crystal & space group & system & functional & remark & result \\
\hline
ScAlCO & P63mc & +1.6% uniaxial strain along [1-100] & DFT-PBEsol & - & calculated E$_{gap}$ 1.1 eV \\
Y3Ir2Pd & P4/mmm & - & MS-PBEl & - & heat of formation -0.8 eV/atom \\
tetragonal SrZn$_2$GaSi & I4mm, No. 107 & - & PET-OMat-S (machine-learned potential) & without LO-TO splitting & highest-frequency Γ mode without LO–TO splitting 293 1/cm \\
trigonal MgAl$_2$SnO$_6$ & P$\bar{3}$m1, No. 164 & - & r²SCAN+rVV10 & - & hole effective mass (harmonic mean over directions) 1.316 m0 \\